Simulation summary

| Compound | Space group | Case | Method | Remark | Result | experiment |
|---|---|---|---|---|---|---|
| Au | Im-3m | (110) surface, 4.7 Å film | AM05 | doubtful: it includes the strain energy of another functional's geometry | surface energy σ 1.1 J m⁻² | Au (Fm-3m): mean surface energy 1.41 J/m² (near melting point) |
| MgO(110) surface | F-43m | 11.4 Å thick film | r²SCAN | - | nearest-neighbor distance averaged over all atoms 1.934 angstrom; film thickness t from the outermost nuclear positions 9.567 angstrom; shortest interatomic distance 1.868 angstrom | - |
| ordered Hf0.5Zr0.5O2(010) surface | Pc | 10.1 Å thick film | SevenNet-l3i5+D3(BJ) (machine-learned potential) | - | surface energy σ 2.0 J m⁻² | - |
| CoMn(110) surface | Pm-3m | 7.9 Å thick film | MACE-MPA-0 (machine-learned potential) | - | surface energy σ 2.1 J m⁻² | - |
| LiMg6MnO8 | P4/mmm | Cl(O) (next to 6 Mg), sublattice concentration 1/16 | GGA-PBEsol | - | substitution energy E_sub 4.8 eV | - |
| Si2GeN4 | P1 | - | MACE-MPA-0 (machine-learned potential) | - | ΔHf -0.8 eV per atom | - |
| GeSiCSn(11-20) surface | R3m | 9.3 Å thick film | GGA-PBEsol | - | surface energy σ 1.2 J m⁻² | - |
| VNbO4(100) surface | I-4m2 | 3.9 Å thick film | GGA-PBEsol | - | density of electronic states g(E) within roughly 0.2 eV on either side of the Fermi level 0.472 states/eV per atom; near-EF spin polarization 78.74 %; highest spin magnetic moment among all atomic sites 0.993 μB | - |
| HfGeSi4N8 | I-4 | H(i)×, supercell size: 28 atoms, reference: pure elements | GGA-PBEsol | - | energy of formation 1.3 eV | - |
| VPtNi(110) surface | Imm2 | 8.7 Å thick film | GGA-PBE | - | nearest-neighbor distance averaged over all atoms 2.505 angstrom; film thickness t from the outermost nuclear positions 6.472 angstrom; shortest interatomic distance 2.462 angstrom | - |
| InGaAlP3(010) surface | Cm | 3.9 Å thick film | SevenNet-0+D3(BJ) (machine-learned potential) | - | surface energy σ 0.8 J m⁻² | - |
| seifertite (SiO2) | Pbcn | - | MACE-MPA-0 (machine-learned potential) | - | ΔHf -2.7 eV per atom | SiO2 (alpha, P3121): formation enthalpy -910.94 kJ/mol, or -3.1471 eV/atom (298 K) |
| GaAlNP(11-20) surface | R3m | 8.7 Å thick film | GGA-PBE | - | electron affinity (EA) 4.4 eV | - |
| Ag | - | N(i)×, supercell size: 27 atoms, reference: pure elements | PBE+D4 | doubtful: it includes the strain energy of another functional's geometry | energy of formation 2.9 eV | - |
| IrCu3Al5(010) surface | Imm2 | 6.5 Å thick film | GGA-PBEsol | doubtful: the k-mesh, or the interpolation on it, may be too coarse | density of electronic states g(E) within roughly 0.2 eV on either side of the Fermi level 0.349 states/eV per atom | - |
| Hf6C5 | C2/m | V(Hf)× (site 2 of 2), cell size N_atoms = 33 | r²SCAN | - | density of electronic states g(E) within roughly 0.4 eV on either side of the Fermi level 0.254 states/eV per atom | - |